Simulation summary

compound  case  theory  remark  binding energy Eb of the ruthenium 3d5/2 level with respect to the Fermi energy after calibration to one experimental line [eV]  Ru 3d5/2 chemical shift referenced to the substrate's own Ru 3d5/2 line [eV]  ΔBE_initial(Ru 3d5/2) vs. substrate peak [eV]  core-hole screening contribution to the Ru 3d5/2 BE shift relative to the substrate signal [eV]
(2×2)-O/Ru(0001) (0.25 ML, hcp hollow)  surface Ru atom (bonded to 9 Ru, and to Cl of the adsorbate; 1.2 Å below the adsorbate-free surface's top heavy atom; one of 3 alike) beside reacted MoOCl4 (split into Cl3MoO (on O and Ru) and Cl (on Ru)), surface concentration Γ = 0.99 nm⁻²  r2SCAN ΔSCF on r2SCAN+rVV10 geometries  its lab check passed, but had no case like this; other products may be lower  279.68  -0.32  -0.29  -0.03